At the RPBE//rev-vdW-DF2 level, I transfer to the surface (MoI4* → MoI3* + I*) on the Si-terminated (112) slab of tetragonal MoSi2 with a preadsorbed H layer of 7.3 atoms nm⁻² (periodic surface cell of 1.24 square nanometres) (remark: the surface itself rearranges; the layer rearranges into a higher form than its reference, and a lower one may exist; it may split as it lands) shows a reaction barrier measured from the adsorbed reactant of 0.17 eV.
At the ωB97M-V/C-PCM//B3LYP-D4 level, the cleavage of the Si-N bond in Si(OH)3-NHSiH3 (Si3N4 cluster model) by aqueous HF in the presence of H3PO4 (microsolvated by 3 additional H2O, c(preassociated etchant) = 1 mol/L, associative path) (remark: this method missed its lab check) shows a ΔGIM relative to the sum of the isolated reactants (adduct intermediate, T = 25 °C) of -18.2 kJ mol⁻¹.
At the PBEsol on r²SCAN geometries level, an extra Ag atom in organosilicate glass (SiCOH) with one methyl group to each Si (q = +1 e, Fermi level in mid-gap, arithmetic mean over the global-minimum sites of the cells) (remark: not checked against measurements; the glass is a bond-switching model) shows an incorporation energy with respect to bulk Ag of 2.47 eV and an incorporation energy relative to an isolated Ag atom of -0.62 eV.
According to HSE06 on r²SCAN geometries, a Zn atom (bonded to 4 O; 3.50 Å from the defect) at an O vacancy holding two H (charge +2; as one H on metal and a hydroxyl; the missing O was bonded to 4 Zn; nearest metals Zn at 1.9 Å, Zn at 2.0 Å, Zn at 2.4 Å, Zn at 2.7 Å and Zn at 3.5 Å) in amorphous gallium zinc oxide with an atomic Ga:Zn ratio of 1:5 (remark: such values missed their lab check; a learned potential made the glass; the sign means little, as η is near 1) has a ⁶⁷Zn quadrupole coupling constant (C_Q) of -14.4 MHz.
According to r²SCAN on r²SCAN+rVV10 geometries, a free-standing (111) film of 6 cation layers cut from polar orthorhombic (Pca21) Hf0.5Zr0.5O2 (polar axis c, Hf and Zr in alternate planes, with 1 × (OH⁻ added on the positive face and H⁺ added on the negative face), doped with 1 Ge for Hf per 45 Å² cell, dopants in the outermost cation layer at the polarization's positive face) (remark: not checked against measurements; sensitive to the arrangement of H) has a doping-induced change in the vacuum level difference (positive polar surface minus negative polar surface) of 1.14 eV.
At the HSE06 on r²SCAN+rVV10 geometries level, monoclinic (P21/c) HfO2 with La on 6.25% of the cation sites and P on 6.25% of the cation sites (stress-free, one quasi-random Hf28La2P2O64 cell) (remark: not checked against measurements; the polar phase is strongly distorted) shows a relative energy (polar Pca2_1 phase = 0) of -56.5 meV per formula unit.
According to PBEsol ΔSCF on r²SCAN+rVV10 geometries, a Cl atom (bonded to B) of intact adsorbed BCl3 on AlN (0001) face with adsorbed fluorine (F/top-layer Al atomic ratio = 0.75) (surface concentration Γ = 1.00 nm⁻²) (remark: its lab check passed, but had no case like this; the slab has an unscreened polarization field; the slab's own field lowers the top's lines by roughly 0.55 eV against the substrate's; a bond of the surface opens) has a Cl 2p3/2 core-level binding energy (CLBE, from the surface's pre-adsorption vacuum level, aligned to one measured peak) of 205.92 eV.
At the ωB97M-V//ωB97X-D3(BJ) level, gaseous Mn(acac) (name: (acetylacetonato)manganese) (remark: not checked against measurements) shows an adiabatic electron affinity of 0.58 eV.
According to HSE06 hybrid DFT, an O vacancy plus N close to the interface between monoclinic-phase HfO2(001) and amorphous SiO2 (distance to interface 1 = 0.7 Å, in m-HfO2) (remark: one site in one model; the defect moves or rebonds away from this site; this method missed its lab check) has an a_iso (14N, atom with the most spin, q = +4) of 39.7 MHz.
At the r2SCAN meta-GGA level, the polar Pca2₁ phase of HfO2 with 3.12 cat.% Be and compensating vacancies on 1.56% of O sites ((111) film under -2% biaxial strain, one quasirandom Hf31BeO63 supercell, lowest of the unconstrained polarization-reversal paths found, 32 f.u. reversed) (remark: not checked against measurements) shows a barrier height for polarization switching of 37.5 meV per formula unit.
According to rev-vdW-DF2, the band of the bend of OH bonded to two Hf (mixed with the Hf-O stretch of OH bonded to two Hf; symmetric Hf-O stretch of OH bonded to two Hf; the 6th highest in wavenumber of 7 such; one mode per cell) at the reacting site after the step O-HfCl3* + H2O → O-HfCl2(OH)* + HCl (earlier: HfCl4 binds at O-H and loses Cl as HCl) on amorphous HfO2 with 6.7 OH per nm² (1.2 nm² cell) (remark: such values missed their lab check in r2SCAN+rVV10; one small patch, and a learned potential made the glass; the product may have lower forms) has a wave number (harmonic) of 585 cm⁻¹.
According to PBEsol ΔSCF on r²SCAN+rVV10 geometries, an N atom (in C4H13N2Si; bonded to 2 C and Si; accepting an H bond from O) of the adsorbed product of the step O-H* + SiH(NMe2)3 → O-SiH(NMe2)2* + HNMe2 on hydroxylated anatase TiO2(001), with 4.7 terminal OH per nm² (coverage 0.78 per nm²) (remark: not checked against measurements; the real surface's full reconstruction is left out; the product may have lower forms) has a chemical shift ΔEb of the N 1s core level relative to N with 2 C and one Si as bonded neighbours in an isolated HSi(NMe2)3 molecule of 0.59 eV.
According to one-shot HSE06 on r²SCAN+rVV10 orbitals and geometries, a substrate-free film of 6 cation layers cut parallel to (10-10) from a wurtzite-type ZnO crystal (P63mc) (2×1 cell, bare, 1 Be_Zn per 34 Å² cell, dopants in the second cation layer) (remark: the same calculation in r2SCAN+rVV10 missed its lab check) has a ΔE_seg(Be) relative to the middle of the film, < 0 if favorable of -0.072 eV per Be.
At the r²SCAN on r²SCAN+rVV10 geometries level, the reaction In-O + HBr → In-Br + H-O of one molecule with one In-O bond in In2O3 (amorphous) (one 2.07 Å bond screened for low saddle-point and product energies, nearest neighbours 5 O for the attacked In and 3 In for the leaving O, whose remaining bonds lie 93° and 115° from this one) (remark: the same calculation in r2SCAN+rVV10 missed its lab check on reaction energies; a learned potential made the glass; other bonds change too; the search is unsure in glasses with a metal; the molecule splits at another bond first; the attacked bond doesn't fully break) shows a ΔE_rxn (vs. free molecule + empty glass, negative = favourable) of 0.07 eV.
According to r²SCAN+rVV10, a lone Mn ad-atom on Fe(100) (remark: this method missed its lab check on metal adatoms; functionals disagree on its spin) has an adatom binding energy relative to the free atom (negative = bound) of -2.666 eV.
At the PW6B95-D3(BJ)//ωB97X-D3(BJ) level, the gas-phase ligand exchange TiHI3 + AlH3 → TiH2I2 + AlH2I (remark: not checked against measurements) shows a ΔHr(T = 298 K) of 43.3 kJ mol⁻¹.
According to rev-vdW-DF2, the sublimation 1/2 Mg2(NiPr2)2(tBu)2(s) → MgC10H23N(g) (molecular crystal, space group P21/c, 4 formula units per primitive cell) (remark: this method missed its lab check on differences between like compounds; this functional's sublimation energies depend on the pseudopotentials) has a ΔE_sub (static, no vibrations) of 172.3 kJ mol⁻¹ and a subl. enthalpy (298 K, ΔE_static − 2RT approximation) of 167.4 kJ mol⁻¹.
At the rev-vdW-DF2 level, the step ZrBr4* + AlH3* → AlH3Br* + ZrBr3* on ZrAl3(110) (D0_23 structure, Al-terminated) (remark: this method missed its lab check; the barrier may be too low, as DFT didn't follow the whole path; a much lower path may exist) shows an activation energy relative to the separately adsorbed reactants of 1.48 eV.
According to ωB97X-D3(BJ), the protonolysis reaction SiClF(CH3)2(g) + HF(g) → SiClF2CH3(g) + CH4(g) has an entropy of the singlet transition state relative to the separated reactants at 298 K and 1 bar of -149.0 J/(mol K) and a zero-point vibrational energy contribution to the enthalpy of activation from separated reactants along the singlet path of 0.3 kJ mol⁻¹.
At the PBEsol ΔSCF on r²SCAN+rVV10 geometries level, an N atom (in C2H6N; bonded to 2 C, and to 2 W of the surface; one of 2 alike) of the adsorbed product of the step Ti(NMe2)3* → Ti(NMe2)2* + NMe2* (earlier: Ti(NMe2)4 dissociates at its bond to NMe2) on uncovered (110) face of tungsten (surface concentration Γ = 0.88 nm⁻²) (remark: its lab check passed, but had no case like this; the product may have lower forms) shows a binding energy of the N 1s photoemission line (zero at the Fermi level, calibrated using one measured line) of 398.78 eV.
According to PBE0-D3(BJ)/SMD//B3LYP-D4, the aqueous cleavage of the Si-O bond of Si(OH)2-O in the ring Si(OH)2O(SiH2O)4 (a cluster model of SiO2) by two HF (microsolvated by 3 additional H2O, c(preassociated etchant) = 1 mol/L, associative path) (remark: this method missed its lab check) has a G_rel of the reactant complex (RC) at 25 °C, with the infinitely separated reactants set to zero of 20.1 kJ mol⁻¹, a Gibbs energy change at 25 °C on going from the separated reactants to transition state 1 (Si-F formation accompanied by 2 H transfers) of 54.0 kJ mol⁻¹, a G(first intermediate, adduct) − G(separated reactants) at 25 °C of 40.2 kJ mol⁻¹, a relative Gibbs energy of TS2 (hydrogen transfer, 25 °C, separated reactants as zero) of 44.9 kJ mol⁻¹, a Gibbs free energy of the second intermediate (adduct) relative to the separated reactants at 25 °C of 42.0 kJ mol⁻¹ and a product-complex free energy at 25 °C, referenced to the free reactants of 9.8 kJ mol⁻¹.
According to HISS, a regular C-C bond with added NH near the interface of SiO2 on the polar faces of 4H-SiC (model 4) (distance from interface 1 1.1 Å, within 4H-SiC, (0001) Si-face in contact with SiO2) (remark: one site in one model; a lower structure may be missing; the defect moves or rebonds away from this site; not checked against measurements) has a free-radical NH binding energy (positive for binding), total charge 0 unchanged of 3.35 eV, a binding energy (positive if bound) relative to a free NH radical (Fermi level at mid-gap of 4H-SiC) of 3.35 eV and a binding energy (positive if bound) relative to a free NH radical (Fermi level at the CBM of 4H-SiC) of 3.35 eV.
According to r2SCAN meta-GGA, wurtzite AlN co-doped with Ti on 2.08% of cation sites and C on 2.08% of anion sites (0 GPa, one Al47TiCN47 quasirandom supercell, lowest of the unconstrained ferroelectric switching paths found, 48 formula units) (remark: not checked against measurements) has a barrier height for polarization switching of 88.7 meV per formula unit.
According to DD-PBE0 on HSE06 geometries, Mn on Ga's site in zinc-blende GaAs [F-43m] (charge -1, spin 5/2, about Td symmetry, nucleus: As with 4 Ga at 2.44 to 2.45 Å, 6.2 Å from the atom with the most spin, mean of 12 alike) (remark: the isotropic part lacks core polarization) has an A_iso(⁷⁵As) of 4.79 MHz and a ⁷⁵As anisotropic HFCC (A∥ − A_iso)/2 of 0.55 MHz.
At the HSE06-D3(BJ)//r²SCAN+rVV10 level, the etch step (*GeH)(*Si)2Si(OH) + H2O(g) + H2O(g) → (*GeH)(*Si)Si(OH)2 + *SiH + H2O(g) (H2O breaking the Si-Si back bond, with a second H2O as the proton's relay) on OH/H-terminated Si0.5Ge0.5(100) (OH on Si and H on Ge in each dimer, alternating sides of the row) (reacting Si initially bonded to O (1.66 Å), Si (2.35 Å), Si (2.36 Å) and Ge (2.47 Å), breaking the 2.36 Å bond, cell area 1.22 nm²) (remark: its k-points omit Γ, so the gap may be too wide; one random arrangement of the alloy) shows a calculated thin-slab energy gap before the reaction step, taking surface states into account of 1.89 eV, an energy of the highest occupied state of the initial slab, referenced to vacuum of -4.99 eV, a slab conduction band minimum (CBM) including surface states, relative to vacuum, before reaction of -3.10 eV, a calculated transition-state bandgap of the thin slab with surface states of 1.73 eV, a calculated electronic gap of the thin product slab (surface states included, no gas-phase products present) of 2.04 eV and a vacuum-referenced energy of the slab's highest occupied state after reaction and desorption of any volatile product of -5.01 eV.
According to RPBE at r²SCAN's lattice, the (V_O–H_i) defect complex in zircon (ZrSiO4) (charge +1, Cs symmetry, local vibrational mode: the 2nd highest of 2, a bend or wag of H across its bond to Si, in a phonon gap) (remark: its lab check passed, but had no case like this; the H fills the vacancy) has a wave number within the harmonic approximation of 745 cm⁻¹.
At the r²SCAN on r²SCAN+rVV10 geometries level, the reaction Si-O + H2 → Si-H + H-O of one molecule with one Si-O bond in amorphous Si44O66 (SiOₓ, x = 1.5) (single 1.66 Å Si-O bond singled out for a low TS, attacked Si center bearing 2 O and 2 Si, outgoing O attached to 2 Si with its other bond 147° from the one that breaks) (remark: not checked against measurements; the glass is a bond-switching model) shows a ΔE(free molecule + empty glass → pre-reaction complex) of -0.05 eV.
According to DD-r²SCAN, the (Sn_Zn–V_Zn) defect complex in wurtzite zinc oxide (most stable configuration of each charge state) (remark: not checked against measurements) has a relaxation volume in charge state +2 with the Fermi level at the valence band maximum of 9.5 Å^3, an Ω_rel for q = +2 with EF at the conduction-band minimum of 14.4 Å^3, a dE_f/dε_∥ ((001) biaxial strain, tension positive, charge state +2, EF = E_VBM) of -280 meV/%, a dE_f/dε for uniaxial stress ∥ [100] (ε > 0 in tension, q = +2, EF = E_VBM, min. over orientations) of -77 meV/% and a formation energy change per unit tensile strain under [100] uniaxial stress, highest value over orientations, q = +2, EF at the valence band maximum of -77 meV/%.
At the TASK level, the complex of a regular Si–Si bond and added N close to the Si(001)–SiO2 interface (structural model 3) (depth in Si = 1.6 Å, relative to interface 1) (remark: one site in one model; a metastable level in HSE06; its rebonding leaves an atom further out short of a bond; the same calculation in HSE06 missed its lab check) shows a thermodynamic transition level ε(0/-1) relative to the Si valence band maximum of 0.60 eV.
At the r²SCAN + a Boltzmann size-effect model level, AlLu2Ni2 [No. 71] (single-crystalline, (101) top surface, I ∥ [11-1], specularity parameter p = 0 at all surfaces) (remark: not checked against measurements; its bulk resistivity comes from a calculation that missed its lab check) shows a film resistivity ρ at t = 5 nm, T = 295 K of 47.7 uOhm cm, a film resistivity ρ at t = 10 nm, T = 295 K of 36.9 uOhm cm and a film resistivity ρ at t = 20 nm, T = 295 K of 31.2 uOhm cm.
At the r²SCAN+rVV10 level, a surface O atom (bonded to 2 Al, and to Zr of the adsorbate; 0.7 Å below the adsorbate-free surface's top heavy atom) beside reacted Zr(NMe2)4 (turned into C8H25N4Zr (with H from the slab, on O)) on amorphous Al2O3 with 7.2 OH groups/nm² (surface concentration Γ = 0.45 nm⁻²) (remark: one small patch, and a learned potential made the glass; the surface is metastable, as it has a lower form; other products may be lower) shows a shortest O-Al bond distance of 1.80 Å, a d_max(O–Al) of 1.85 Å and an O(surface)-Zr(adsorbate) bond distance of 2.16 Å.
According to HISS + one-dimensional multiphonon theory with HSE06 coupling, interstitial N in 3C-SiC [F-43m] (net spin 0 μB at charge +1 and 1 μB at charge 0) (remark: the spin is unsure; such values missed their lab check badly, and real capture can be far faster) has a direct nonradiative multiphonon hole capture cross section at room temperature, initial charge state 0 of 2.6e-17 cm².